DFT results

GaAs(110) deposited on XeF4(10-2)
functional: r2SCAN+rVV10 with HSE06 band edges
valence band lineup (GaAs measured from XeF4): 1.41 eV
conduction band lineup (GaAs measured from XeF4): -1.93 eV

IrP3(100) covered by TbMg(100)
functional: r2SCAN+rVV10
remark: this method failed a lab check: work of separation
ideal work of separation: 4.30 J/m2

F-43m GaSb(110) on I4/mmm Ca2ZnN2(001)
functional: r2SCAN+rVV10
ideal work of separation: 0.568 J/m2
closest atomic contact across the interface: 1.91 Å
interface dipole Δ: 2.10 eV

Nd2O3(0001) covered by SrTiO3(100)
functional: r2SCAN+rVV10
ideal work of separation: 1.37 J/m2
closest atomic contact across the interface: 1.93 Å
interface dipole Δ: 0.152 eV

Pd(111) on a LiTaO3(11−20) substrate
functional: r2SCAN+rVV10
interfacial separation: 1.72 Å

F-43m LiZnN(110) on R-3c Al2O3(01-12)
functional: r2SCAN+rVV10
ideal work of separation: 1.95 J/m2
closest atomic contact across the interface: 1.82 Å
interface dipole Δ: -1.12 eV

Cu2O(110) covered by MgO(100)
functional: r2SCAN+rVV10
closest atomic contact across the interface: 2.10 Å

CoF2(101) covered by MgF2(101)
functional: r2SCAN+rVV10
ideal work of separation: 1.85 J/m2
closest atomic contact across the interface: 1.98 Å
interface dipole Δ: -0.0975 eV

rhombohedral Al2O3(11-23) covered by ZnSnF6(01-12)
functional: r2SCAN+rVV10
ideal work of separation: 1.12 J/m2
closest atomic contact across the interface: 1.80 Å
interface dipole Δ: 0.200 eV

YNiBi(110) covered by B6As(10-11)
functional: r2SCAN+rVV10
ideal work of separation: 2.50 J/m2
closest atomic contact across the interface: 2.07 Å
interface dipole Δ: 1.27 eV

Cmc21 Ge2ON2(100) on R-3 CaPdF6(01-12)
functional: r2SCAN+rVV10
ideal work of separation: 1.70 J/m2
closest atomic contact across the interface: 1.85 Å
interface dipole Δ: 2.15 eV

Sr(0001) covered by Ag(111)
functional: r2SCAN+rVV10
ideal work of separation: 1.64 J/m2
closest atomic contact across the interface: 2.96 Å
contact potential difference Φ(Ag) − Φ(Sr): 1.71 eV

1L-ZrSe3/CoSi2(110)
functional: r2SCAN+rVV10 with HSE06 band edges
remark: the sheet didn't stay whole; this method failed a lab check: a barrier's change between two contacts, against spectra
Ec − EF at the interface: 0.0770 eV
EF − Ev at the interface: 1.15 eV

Ba2ZrS4(001) covered by ZrAl3(001)
functional: r2SCAN+rVV10
remark: this method failed a lab check: work of separation
ideal work of separation: 1.05 J/m2

InGaP2(001)/NiGa interface
functional: r2SCAN meta-GGA
interfacial energy γ: 0.434 J/m2

Cs2ZrCl6(110) covered by Pt2Te3(0001), coincidence cell 2
functional: r2SCAN+rVV10
closest atomic contact across the interface: 3.50 Å
interface dipole Δ: 0.106 eV

Fm-3m Pt(110) on P-3m1 CaI2(0001)
functional: r2SCAN+rVV10
remark: this method failed a lab check: work of separation
ideal work of separation: 0.612 J/m2

Sb(0001) on a SrF2(111) substrate
functional: r2SCAN+rVV10 with HSE06 band edges
Ec − EF at the interface: 4.15 eV

Pd on Si(110)
functional: r2SCAN with HSE06 band edges
Ec − EF at the interface: 0.584 eV
EF − Ev at the interface: 0.535 eV
measured: Pd on Si: Schottky barrier for electrons 0.77 eV (n-type), Schottky barrier for holes 0.488 eV (p-type, I-V)

ZrOS(100) covered by Mg2NF(001)
functional: r2SCAN+rVV10
ideal work of separation: 2.00 J/m2
closest atomic contact across the interface: 1.96 Å
interface dipole Δ: -1.50 eV

HfMo2(111)/BaAu2O4(110) Schottky contact
functional: r2SCAN+rVV10 with HSE06 band edges
remark: this method failed a lab check: a barrier's change between two metals on one substrate
Ec − EF at the interface: 1.19 eV
EF − Ev at the interface: 1.82 eV

InAs/InP0.6875Sb0.3125 heterostructure on InAs(001)
functional: HSE06+SOC
valence band lineup (InAs measured from InP0.6875Sb0.3125): -0.122 eV
calculated bandgap of InAs: 0.300 eV

YInO3(10-10) deposited on KN3(001)
functional: r2SCAN+rVV10 with HSE06 band edges
valence band lineup (YInO3 measured from KN3): -0.480 eV
conduction band lineup (YInO3 measured from KN3): -2.43 eV

GaAs(110)/HfB2 interface
functional: r2SCAN meta-GGA
interfacial energy γ: 1.74 J/m2